formula, case, theory, remark, electromechanical coupling coefficient k_t² [%]
wurtzite GaN with Mg on 12.5% of the cation sites and Sn on 12.5% of the cation sites, "stress-free, one quasi-random Ga36Mg6Sn6N48 cell", LDA, not checked against measurements, 3.3